Calculated properties

NdMg2(100) [Fd-3m]/FeGa3(001) [P42/mnm]; r2SCAN+rVV10; closest atomic contact across the interface 2.66 angstrom; potential step due to the interface dipole -1.11 eV
Pnma HfSi(001) on Pnma Ca3AsN(110); r2SCAN+rVV10; closest atomic contact across the interface 2.02 angstrom; potential step due to the interface dipole 1.65 eV
ScTaO4(110) [P2/c]/Dy2O3(110) [Ia-3]; r2SCAN+rVV10; interface separation energy 2.76 J m-2; closest atomic contact across the interface 1.97 angstrom; potential step due to the interface dipole 2.07 eV
HfZrO4(101) [P-1]/Pt(100) [Fm-3m]; r2SCAN+rVV10 (remark: this method missed its lab check); bulk static εr of the film material along the surface normal 17.3; optical dielectric constant of the film's bulk crystal along the film normal 4.57
Al3Mg/a-Al2O3; r2SCAN with HSE06 band edges (remark: a learned potential made the glass; doubtful); Schottky barrier height for holes 4.84 eV
In0.625Ga0.375Sb/In0.3125Al0.4375Ga0.25Sb on In0.375Ga0.625Sb(001); HSE06 + SOC; Ec(In0.3125Al0.4375Ga0.25Sb) - Ec(In0.625Ga0.375Sb) 0.482 eV; Ev(In0.625Ga0.375Sb) - Ev(In0.3125Al0.4375Ga0.25Sb) 0.262 eV; theoretical bandgap of In0.625Ga0.375Sb 0.173 eV; theoretical bandgap of In0.3125Al0.4375Ga0.25Sb 0.917 eV
Fm-3m TbTe(100) on Cc Cu2GeS3(010); r2SCAN+rVV10 (remark: this method failed a lab check: work of separation); interface separation energy 1.54 J m-2
Ba0.5Sr0.5Hf0.25Ti0.75O3/KNbO3 heterostructure (substrate: SrTiO3(001)); a dielectric-dependent hybrid + SOC (remark: this method failed a lab check: barrier for electrons); Ec(KNbO3) - Ec(Ba0.5Sr0.5Hf0.25Ti0.75O3) -0.768 eV
In0.375Al0.0625Ga0.5625P/GaAs0.8125P0.1875 on GaAs(001); HSE06 + SOC; Ec(GaAs0.8125P0.1875) - Ec(In0.375Al0.0625Ga0.5625P) -0.192 eV; Ev(In0.375Al0.0625Ga0.5625P) - Ev(GaAs0.8125P0.1875) -0.397 eV; theoretical bandgap of In0.375Al0.0625Ga0.5625P 2.049 eV; theoretical bandgap of GaAs0.8125P0.1875 1.459 eV
crystalline AlTc/a-HfO2; r²SCAN (remark: a learned potential made the glass; this method failed its lab check); Φm,eff 3.977 eV
IrNi/a-HfO2; r2SCAN with HSE06 band edges (remark: a learned potential made the glass; doubtful); Schottky barrier height for holes 3.295 eV
ScAl3N4(010) [Cm] [wurtzite (11-20)]/Tm2O2S(0001) [P-3m1]; r2SCAN+rVV10; interface separation energy 1.95 J m-2; closest atomic contact across the interface 1.80 angstrom; potential step due to the interface dipole -0.03 eV
a-Ti0.8Nd0.2O1.9/GaN insulator-semiconductor interface; r2SCAN with hybrid band edges (remark: a learned potential made the glass; 4f levels left out); valence band offset (barrier for holes) 0.894 eV
MgS0.375Se0.625/Zn0.6875Mg0.3125Se heterostructure (substrate: Hg0.375Mg0.625S(001)); HSE06 + SOC; Ec(Zn0.6875Mg0.3125Se) - Ec(MgS0.375Se0.625) -0.390 eV; Ev(MgS0.375Se0.625) - Ev(Zn0.6875Mg0.3125Se) -0.754 eV; theoretical bandgap of MgS0.375Se0.625 3.726 eV; theoretical bandgap of Zn0.6875Mg0.3125Se 2.582 eV
Ni(111) on top of Al2O3(100) (β-gallia type); r2SCAN+rVV10 with HSE06 band edges; Schottky barrier height for electrons 2.67 eV [measured: Ni on Al2O3 (amorphous): Schottky barrier for electrons 3.5 eV (ALD film on (100) Si, not crystallized, internal photoemission)]
N-terminated diamond(110) covered by Ni2In3; r²SCAN; interface energy 6.37 J m-2
AlAs(110) [F-43m]/CuInS2(110) [I-42d] interface; r2SCAN+rVV10 with dielectric-dependent hybrid r2SCAN band edges (remark: this method missed its lab check); Ec(AlAs) - Ec(CuInS2) 1.07 eV
substitutional Ge on the Si site at the Er3Si5(0001)/Si(111) interface, 0.65×10¹⁴/cm²; r²SCAN (remark: an idealized interface; this method failed its lab check); segregation energy relative to bulk silicon -0.14 eV; segregation energy E_seg from the Er3Si5 interior -0.02 eV; change in electron barrier height upon doping 0.00 eV
V(110) on top of pseudobrookite-type Ta3N5(110); r2SCAN+rVV10 (remark: this method failed its lab check); work of interfacial separation per unit area 3.87 J m-2; adhesion energy Wad (capped at twice the metal's surface energy) 3.87 J m-2; contact angle (CA) 71 degrees
Gd2BiO2(001) [I4/mmm]/GaSe(0001) [P-6m2]; r2SCAN+rVV10; closest atomic contact across the interface 2.85 angstrom; potential step due to the interface dipole -0.39 eV
Nb(110) on top of MnP-type NiGe(210); r2SCAN+rVV10; equilibrium interface separation deq 1.89 angstrom
Tm(0001) [P63/mmc]/B6P(0001) [R-3m]; r2SCAN+rVV10; closest atomic contact across the interface 2.39 angstrom; potential step due to the interface dipole -1.32 eV
crystalline Ta3HfN4/a-ZrO2; r²SCAN (remark: a learned potential made the glass); vacuum work function of the electrode cleaved from the insulator 4.649 eV; unrelaxed work of separation 1.122 J m-2
Cs2PaF7(001) [C2/c]/C(100) [Fd-3m] interface; r2SCAN+rVV10 with HSE06 band edges; Ev(Cs2PaF7) - Ev(C) -3.34 eV; Ec(Cs2PaF7) - Ec(C) -2.80 eV
6H-SiC(0001) covered by RhSn; r2SCAN with HSE06 band edges (remark: this method failed its lab check); Schottky barrier height for electrons 1.28 eV; Schottky barrier height for holes 1.63 eV
Ti5Se4(110) [I4/m]/Mg(0001) [P63/mmc]; r2SCAN+rVV10; interface separation energy 0.80 J m-2; closest atomic contact across the interface 2.82 angstrom; ΔΦ (Ti5Se4 relative to Mg) -0.24 eV
Pt(001) on top of pseudobrookite-type Ta3N5(011); r2SCAN+rVV10; equilibrium interface separation deq 1.10 angstrom
Pm-3m MgAg(100) on R-3 MgTiO3(01-12); r2SCAN+rVV10; closest atomic contact across the interface 1.97 angstrom; potential step due to the interface dipole 0.50 eV
K2Se(111) [Fm-3m]/Ca4As2O(001) [I4/mmm]; r2SCAN+rVV10; interface separation energy 0.45 J m-2; closest atomic contact across the interface 3.15 angstrom; potential step due to the interface dipole -1.83 eV
3C-SiC(001) covered by SrVO3; r²SCAN; interface energy -1.25 J m-2
a-Hf0.8Si0.2O2/4H-SiC insulator-semiconductor interface; dielectric-dependent PBE0 (remark: a learned potential made the glass); theoretical electronic band gap of the insulating layer 6.597 eV
Fm-3m K2SiF6(111) on P63/mmc WSe2(0001); r2SCAN+rVV10 with HSE06 band edges; Ev(K2SiF6) - Ev(WSe2) -4.74 eV; Ec(K2SiF6) - Ec(WSe2) 4.05 eV